DFT results

When rhombohedral Ba2Pd2Al (R-3m, no. 166) is calculated with r²SCAN+rVV10, the unscreened free-electron (Drude) plasma energy is 3.64 eV, the minimum Drude plasma frequency over polarization directions is 1.86 eV, the lowest plasmon excitation energy is 6.79 eV, the plasmonic figure of merit −ε′/ε″ at 633 nm is 0.46, the solar absorptance αs (opaque) is 44 % and the VLT (10 nm film) is 49 %.

When L12 Zr3Al is calculated with r²SCAN, the unscreened free-electron (Drude) plasma energy is 3.71 eV, the lowest plasmon excitation energy is 16.14 eV, the solar absorptance αs (opaque) is 38 %, the VLT (10 nm film) is 18 % and the interband ε2 averaged over 800–2500 nm is 50.